{"formula": "AgGaSSe", "case": "two-dimensional crystal, constrained to the InGaSSe lattice", "xc": "DFT-PBEsol", "DOS near E_F (about ±0.2 eV) [states/eV per atom]": 0.588}
{"formula": "Re₃B (rhenium boride)", "sg": "#63", "case": "at a pressure of 15 GPa", "xc": "LAK", "DOS near E_F (about ±0.2 eV) [states/eV per atom]": 0.499}
{"formula": "Ti₃MoSi₃Ge", "sg": "#6", "case": "-3% uniaxial deformation along [100]", "xc": "DFT (LDA)", "DOS near E_F (about ±0.2 eV) [states/eV per atom]": 0.605}
{"formula": "B2 MgAg", "sg": "#221", "case": "at a pressure of 12 GPa", "xc": "PBE+D3(BJ)", "DOS near E_F (about ±0.2 eV) [states/eV per atom]": 0.255, "average band velocity magnitude at E_F [10⁵ m/s]": 13.06, "ħω_p (directional average) [eV]": 8.932, "directionally averaged resistivity–mean free path product [10⁻¹⁶ Ω m²]": 8.474}
{"formula": "CeTe₃ (cerium telluride)", "case": "two-dimensional crystal", "xc": "DFT-PBEsol", "remark": "doubtful", "DOS near E_F (about ±0.2 eV) [states/eV per atom]": 1.510, "spin polarization ratio near the Fermi energy [%]": 80.04}
{"formula": "Mn-Fe-Pt-Al compound MnFePtAl", "sg": "#216", "xc": "DFT-PBE", "DOS near E_F (about ±0.2 eV) [states/eV per atom]": 0.558, "average band velocity magnitude at E_F [10⁵ m/s]": 1.578, "spin polarization ratio near the Fermi energy [%]": 86.63, "largest atomic spin magnetic moment [Bohr magnetons]": 2.872}
{"formula": "antiperovskite ZnCNi₃", "xc": "LDA (VWN)", "DOS near E_F (about ±0.2 eV) [states/eV per atom]": 0.825}
{"formula": "Ag-Al compound AgAl₄", "sg": "#187", "xc": "revPBE", "DOS near E_F (about ±0.2 eV) [states/eV per atom]": 0.365}
{"formula": "WNbC (tungsten niobium carbide)", "sg": "#160", "case": "constrained to the WMoC lattice", "xc": "DFT (LDA)", "DOS near E_F (about ±0.2 eV) [states/eV per atom]": 0.579, "average band velocity magnitude at E_F [10⁵ m/s]": 5.471}
{"formula": "ZrTiVSi3", "sg": "Amm2", "case": "+1.5% shear strain between [001] and [010]", "xc": "DFT (r2SCAN)", "DOS near E_F (about ±0.2 eV) [states/eV per atom]": 0.417, "strain energy [meV atom⁻¹]": 1.224, "shearing stress [GPa]": 1.691}
{"formula": "In-Au compound InAu₃", "sg": "#225", "xc": "DFT (LDA)", "DOS near E_F (about ±0.2 eV) [states/eV per atom]": 0.282}
{"formula": "Er-Ni-Ag compound ErNi₄Ag", "sg": "#216", "case": "-1% (001) biaxial strain", "xc": "DFT (r2SCAN)", "remark": "doubtful", "DOS near E_F (about ±0.2 eV) [states/eV per atom]": 0.772, "spin polarization ratio near the Fermi energy [%]": -57.46, "strain energy [meV atom⁻¹]": 2.282}
{"formula": "Co-Pd-Ni compound Co₄Pd₃Ni", "sg": "#38", "case": "-3% (001) biaxial strain", "xc": "DFT-PBEsol", "DOS near E_F (about ±0.2 eV) [states/eV per atom]": 0.972, "spin polarization ratio near the Fermi energy [%]": -69.78, "largest atomic spin magnetic moment [Bohr magnetons]": 1.799, "mean in-plane stress σ_∥ (positive = tensile) [GPa]": -10.70}
{"formula": "HfCrN₂ (hafnium chromium nitride)", "sg": "#187", "case": "constrained to the HfMoN₂ lattice", "xc": "DFT (r2SCAN)", "remark": "doubtful", "DOS near E_F (about ±0.2 eV) [states/eV per atom]": 0.408, "average band velocity magnitude at E_F [10⁵ m/s]": 1.485}
{"formula": "Ni-In compound Ni₃In₂", "sg": "#166", "case": "under +2.4% shear between [112̄0] and [11̄00]", "xc": "DFT-PBEsol", "DOS near E_F (about ±0.2 eV) [states/eV per atom]": 0.516}
{"formula": "VCrH (vanadium chromium hydride)", "sg": "#8", "case": "ε_biax = +4.5% in the (001) plane, all other strains zero", "xc": "DFT-PBE", "DOS near E_F (about ±0.2 eV) [states/eV per atom]": 0.670, "average band velocity magnitude at E_F [10⁵ m/s]": 2.698, "strain energy [meV atom⁻¹]": 46.83, "mean in-plane stress σ_∥ (positive = tensile) [GPa]": 16.84}
{"formula": "B1 LaS", "xc": "DFT-PBE", "DOS near E_F (about ±0.2 eV) [states/eV per atom]": 0.586, "average band velocity magnitude at E_F [10⁵ m/s]": 6.799, "ħω_p (directional average) [eV]": 5.689, "directionally averaged resistivity–mean free path product [10⁻¹⁶ Ω m²]": 11.27}
{"formula": "HfTiN₂ (hafnium titanium nitride)", "sg": "#123", "case": "-1.5% (001) biaxial strain", "xc": "DFT-PBEsol", "DOS near E_F (about ±0.2 eV) [states/eV per atom]": 0.388, "average band velocity magnitude at E_F [10⁵ m/s]": 7.537, "strain energy [meV atom⁻¹]": 10.75, "mean in-plane stress σ_∥ (positive = tensile) [GPa]": -11.20}
{"formula": "TiMo", "sg": "R-3m", "xc": "DFT (LDA)", "DOS near E_F (about ±0.2 eV) [states/eV per atom]": 1.271, "average band velocity magnitude at E_F [10⁵ m/s]": 4.077}
{"formula": "Ru-Cu-Al compound Ru₅Cu₂Al₃", "sg": "#10", "case": "at a pressure of 15 GPa", "xc": "PW91", "DOS near E_F (about ±0.2 eV) [states/eV per atom]": 0.997}
{"formula": "Pd-Fe compound PdFe", "sg": "#221", "case": "constrained to the CoFe lattice", "xc": "DFT-PBEsol", "DOS near E_F (about ±0.2 eV) [states/eV per atom]": 1.375, "average band velocity magnitude at E_F [10⁵ m/s]": 3.291, "spin polarization ratio near the Fermi energy [%]": -56.95, "largest atomic spin magnetic moment [Bohr magnetons]": 2.521, "measured": "unstrained PdFe (CuAu type, P4/mmm): ordered moment 2.9 μB (for Fe, ordered state)"}
{"formula": "Pt", "sg": "#225", "xc": "DFT-PBEsol", "DOS near E_F (about ±0.2 eV) [states/eV per atom]": 1.804, "average band velocity magnitude at E_F [10⁵ m/s]": 4.308, "Hill shear modulus [GPa]": 63.88, "Young's modulus E in the Hill approximation [GPa]": 178.3, "C12 [GPa]": 251.8, "C44 [GPa]": 76.36, "measured": "shear modulus 60.9 GPa (annealed), Young's modulus 168 GPa (293 K), C12 250.7 GPa (fcc, 298 K), C44 76.5 GPa (single crystal, 300 K)"}
{"formula": "Ag-Pd compound Ag₄Pd", "sg": "#68", "xc": "DFT-PBE", "DOS near E_F (about ±0.2 eV) [states/eV per atom]": 0.287}
{"formula": "osbornite (TiN)", "xc": "LDA+SOC", "DOS near E_F (about ±0.2 eV) [states/eV per atom]": 0.404, "average band velocity magnitude at E_F [10⁵ m/s]": 7.277}
{"formula": "NbTaCSi", "sg": "#160", "xc": "DFT (r2SCAN)", "DOS near E_F (about ±0.2 eV) [states/eV per atom]": 0.636, "average band velocity magnitude at E_F [10⁵ m/s]": 5.133}
{"formula": "HfPtSi₂ (hafnium platinum silicide)", "sg": "#31", "case": "ε_biax = -3.6% in the (001) plane, all other strains zero", "xc": "DFT-PBE", "DOS near E_F (about ±0.2 eV) [states/eV per atom]": 0.276, "mean in-plane stress σ_∥ (positive = tensile) [GPa]": -16.99}
{"formula": "TaNbC₂ (tantalum niobium carbide)", "sg": "#123", "case": "+1.5% (110) biaxial strain", "xc": "DFT-PBE", "DOS near E_F (about ±0.2 eV) [states/eV per atom]": 0.336, "average band velocity magnitude at E_F [10⁵ m/s]": 8.600}
{"formula": "Hf₃TiVN₅ (hafnium titanium vanadium nitride)", "sg": "#44", "case": "+1% uniaxial deformation along [010]", "xc": "DFT-PBEsol", "remark": "doubtful", "DOS near E_F (about ±0.2 eV) [states/eV per atom]": 0.544}
{"formula": "SnSi₃Ge₄", "sg": "#156", "xc": "rSCAN", "DOS near E_F (about ±0.2 eV) [states/eV per atom]": 0.069}
{"formula": "Heusler LuCu2In", "sg": "Fm-3m", "case": "+0.75% shear strain between [110] and [001]", "xc": "DFT-PBE", "DOS near E_F (about ±0.2 eV) [states/eV per atom]": 0.320, "average band velocity magnitude at E_F [10⁵ m/s]": 7.292}
{"formula": "W-Co-Cu-Al compound W₂Co₂CuAl₃", "sg": "#47", "case": "ε_biax = +1.5% in the (100) plane, all other strains zero", "xc": "vdW-DF-cx", "DOS near E_F (about ±0.2 eV) [states/eV per atom]": 0.821}
{"formula": "PbSi4C3Ge2", "sg": "P3m1", "xc": "DFT-PBEsol", "DOS near E_F (about ±0.2 eV) [states/eV per atom]": 0.199}